Simulation summary

| formula | symmetry | system | method | remark | result |
|---|---|---|---|---|---|
| SiMe2Cl2 adsorbed on bare Ir(111) | - | coverage 0.98 per nm², reacted: split into SiC2H6Cl (on Ir) and Cl (on Ir), 1 Si-Cl bond opened | vdW-DF2 | the same calculation in r2SCAN+rVV10 missed its lab check; other products may be lower | energy of reactive adsorption from the gas phase, negative for exothermic adsorption -0.80 eV |
| non-crystalline SiO2 with free OH at an areal density of 1.4 nm⁻² | - | etch step (*O)3Si(OH) + HF(g) → (*O)2SiF(OH) + *OH (HF breaking the Si-O back bond, with a neighbouring group of the surface as the proton's relay), at the silicon atom originally bound to oxygen at 1.62, 1.63, 1.65 and 1.66 Å, with the 1.63 Å bond being cleaved, 1.45 nm² slab model | r2SCAN+rVV10 | not checked against measurements; one patch of a glass that a learned potential made; one site of one small amorphous model; other bonds change too; the surface is metastable, as it has a lower form | ΔE_rxn from isolated reactants to product -1.48 eV |
| [Cu(C6H5O)(H2O)5]⁺(aq) | - | octahedral, doublet, ligand bound by 1 phenolic O; ligand, in any protonation state: phenolate | B3LYP-D4/C-PCM with no outer waters | - | bond length from Cu to the ligand's phenolic O 1.905 Å; shortest Cu–O(aqua) bond length 2.051 Å; longest Cu–O(aqua) distance 2.272 Å |
| a-In-Ga-O (cation ratio In:Ga = 3:1) | - | In atom (with a share of the trapped electrons; neighbours O at 2.08, 2.10, 2.19, 2.27 and 2.38 Å; nearest metal In at 3.05 Å; 5.49 Å from the defect) at interstitial H (charge -1; as a hydroxyl; nearest metals In at 2.6 Å, Ga at 2.6 Å, In at 2.8 Å, In at 2.8 Å and In at 3.1 Å) | r²SCAN | such values missed their lab check, which had only other elements; a learned potential made the glass; it may ionize in a larger cell; metals trap two of the electrons, and in HSE06 such forms are almost never as stable as charge +1; includes a lasting rearrangement of the glass | ¹¹⁵In quadrupolar coupling constant C_Q -234 MHz; electric field gradient asymmetry parameter 0.63 |
| amorphous Si3N4 surface with 4.3 NH2 nm⁻² and 4.3 NH nm⁻² | - | reaction Ru(tmm)(CO)3 → Ru(tmm)(CO)2* + CO (Ru(tmm)(CO)3 = tricarbonyl(trimethylenemethane)ruthenium) at a full inhibitor layer of butylamine (bound by BuNH2 → C4H11N*; 1.7 per nm²), 1.16 nm² of surface per supercell | ωB97M-V//r2SCAN+rVV10 | not checked against measurements; an unconfirmed saddle; its edge-sharing tetrahedra may be unusually reactive; one patch of a glass that a learned potential made; the reference layer relaxed to a lower form; the slab has a lower form | energy of the transition state with respect to the separated reactants 0.97 eV; activation energy from the adsorbed state 1.84 eV; E_TS(inhibited) − E_TS(uninhibited), each at its best site 0.12 eV |
| the reaction CCCC* → 2 C2* on Si-terminated tetragonal WSi2(112) | - | - | r2SCAN+rVV10//rev-vdW-DF2 | not checked against measurements | reaction energy with each species adsorbed separately 0.90 eV |
| aqueous conversion of [Co(C3H2O4)2(H2O)2]²⁻ (octahedral, quartet, ligand bound by 4 carboxyl O) to [Co(C3H2O4)2(H2O)3]²⁻ (octahedral, quartet, ligand bound by 3 carboxyl O) | - | balanced by liquid water; ligand, in any protonation state: malonate | ωB97M-V/SMD//B3LYP-D4 with 12 explicit outer waters and a learned potential's vibrations | not checked against measurements; unsure by about 10 kJ/mol | Gibbs energy change under standard-state conditions at 25 °C 16.0 kJ mol⁻¹ |
| AlClI2 adsorbed on the Al/Ir-terminated IrAl(110) surface | - | - | detailed balance with unit sticking on rev-vdW-DF2 | this method missed its lab check on binding energies | log10(k_des/s⁻¹) at 200 °C -16.0; log10(k_des/s⁻¹) at 300 °C -10.3; log10(k_des/s⁻¹) at 400 °C -6.2 |
| 3C-SiC (F-43m) with Bi on 3.12% of the Si sites (1.5×10²¹ cm⁻³) | - | periodic array of neutral dopants, at the undoped r2SCAN lattice, no spin-orbit coupling | r²SCAN | not checked against measurements | Fermi level position above the CBM (pristine host, same electron density, compensating jellium) 0.644 eV |
| amorphous Ga-Zn oxide (Ga:Zn = 1:5) | - | Ga atom (neighbours O at 1.82, 1.83, 1.85 and 1.94 Å; nearest metal Zn at 2.99 Å; 3.6 Å from the defect) at interstitial H (charge +1; as a hydroxyl; nearest metals Zn at 2.6 Å, Zn at 2.7 Å, Zn at 2.8 Å, Zn at 3.0 Å and Zn at 3.0 Å) | LAK on r2SCAN geometries | such values missed their lab check; a learned potential made the glass; includes a lasting rearrangement of the glass | C_Q(⁷¹Ga) 16.1 MHz; electric field gradient asymmetry parameter 0.72 |
| Ru(0001)-(2×2) with 0.25 ML of O in hcp sites | - | O atom (bonded to Mo) of intact adsorbed MoO2Cl2, adsorbed at a surface density of 0.99 × 10¹⁴ per cm² | r2SCAN on r2SCAN+rVV10 geometries | at best metastable, as a reacted form is lower | ground-state partial charge on O from Bader analysis -0.75 e; final-state partial charge on O from Bader analysis, including the charge of the core hole -0.59 e; change in adsorbate Bader electron population from the ground state to the core-hole state (overestimates electron transfer) 0.97 |
| isolated neutral Ne–Ge atom pair | - | lowest-energy state found, with respect to the isolated atoms | scalar-relativistic PBE0 | not checked against measurements | potential energy of interaction with the atoms 1.6 Å apart 3.365 eV; potential energy of interaction with the atoms 1.8 Å apart 1.539 eV; potential energy of interaction with the atoms 2 Å apart 0.704 eV; potential energy of interaction with the atoms 2.2 Å apart 0.311 eV; potential energy of interaction with the atoms 2.4 Å apart 0.127 eV; potential energy of interaction with the atoms 2.6 Å apart 0.045 eV |
| copper | Fm-3m | freestanding 0.72-nm-thick (100)-oriented thin film, 4 layers of atoms, upper face decorated with ordered nitrogen adatoms (7.8 nm⁻²), J ∥ [001], T = 300 K | PBEsol on rescaled r2SCAN geometries | not checked against measurements | width-normalised Sharvin conductance G_Sh/W 5.36 G₀/nm; G_ballistic/A 0.583 ×10¹⁵ S/m²; area-normalized ballistic conductance relative to bulk 0.522; electrical conductivity normalized to the bulk value for the same constant relaxation time 0.336; ballistic conductance normalized to the clean-film value in the same crystallographic direction 0.516 |
| gaseous Cr(CO)4 | - | name: tetracarbonylchromium | B2GP-PLYP-D3(BJ)//ωB97X-D3(BJ) | - | electronic energy difference E(quintet) − E(singlet) 1.63 eV |
| TiO2 in the brookite structure with substitution of 2 Hf for Ti per 8 f.u. | - | one quasi-random cell, stress-free, space group Pc | HSE06 on r2SCAN+rVV10 geometries | not checked against measurements; the brookite cell's phonons weren't tested | calculated E_g 4.2 eV |
| P6_3mc ZnO | - | (0001) film, ε_xx = ε_yy = -3% | GGA-PBEsol | not checked against measurements | open-circuit LA velocity along c, v_L^D 6.98 km s⁻¹ |
| freestanding (011)-oriented ZrO2 thin film 6 cation layers thick, cut from the ferroelectric orthorhombic Pca2_1 phase | - | polar axis [001], coverage of 3 H2O per 38 Å² on each face, with 1 H⁺ per 38 Å² shifted from the positive face to the negative face | r2SCAN+rVV10 | not checked against measurements; sensitive to the arrangement of H; the k-mesh can miss a band edge | E_ea relative to the bulk conduction-band edge (positively polarised face) 2.08 eV; bulk-referenced electron affinity (negative polarization face) 1.80 eV |
| an extra Sn atom in amorphous SiOₓ with x = 1.5 | - | charge 0, mean over cells' lowest sites | r²SCAN | the glass is a bond-switching model | total magnetization 1 μB |
| Ge-substituted Pca2₁ Hf0.5Zr0.5O2, 6.25% of cation sites | - | epitaxial constraint: polar phase (001), biaxial strain -2%, orientation of lowest energy for this phase, 1 SQS, Hf15Zr15Ge2O64 | r2SCAN+rVV10 | - | ECN(O) 3.2; average bond distance of O to its bonded neighbors 2.112 Å |
| W (110), bare | - | reaction [C5H4N]* + Mo(PhEt)2 → [C5H4N]Mo(PhEt)* + PhEt (Mo(PhEt)2 = bis(ethylbenzene)molybdenum) at a full inhibitor layer of pyridine (bound by pyridine → C5H4N* + ½ H2; 4.7 per nm²), less one molecule per cell,, 1.48 nm² of surface per supercell | optB88-vdW//r2SCAN+rVV10 | not checked against measurements; from a constrained structure, not a true saddle; the top may be a constrained point on the way into the layer | activation energy from the adsorbed state 3.02 eV |
| Pd3Ga7 | Im-3m | r2SCAN structure | LAK + Boltzmann transport with a constant mean free path | the same calculation in r2SCAN missed its lab check; the mean Hall coefficient's sign depends on the scattering that is assumed | ordinary R_H (295 K, B → 0) 2.54 ×10⁻¹⁰ m³/C |
| a-Al2O3 with a surface OH coverage of 7.2 per nm² | - | reaction O-H* + Zr(NMe2)4 → O-Zr(NMe2)3* + HNMe2 (Zr(NMe2)4 = tetrakis(dimethylamido)zirconium), 1.11 nm² of surface per supercell | r2SCAN+rVV10 | not checked against measurements; one patch of a glass that a learned potential made; the slab has a lower form | reaction energy with the products still adsorbed, referenced to the separated reactants -2.97 eV; reaction energy from the separated reactants to the separated products -2.60 eV; gaseous product desorption energy 0.37 eV |
| isolated neutral N–Si atom pair | - | vs. E_cm, classical scattering on the repulsive part of V(r), lowest state found | scalar-relativistic r2SCAN | not checked against measurements | diffusion cross-section Q⁽¹⁾ at E = 100 eV 1.96 Å²; diffusion cross-section Q⁽¹⁾ at E = 300 eV 0.980 Å²; diffusion cross-section Q⁽¹⁾ at E = 1000 eV 0.410 Å² |
| the gas-phase dissociation In(NCO) → In + NCO | - | - | r2SCAN-D4//ωB97X-D3(BJ) | not checked against measurements | energy required to break the bond at T = 0 K 4.10 eV |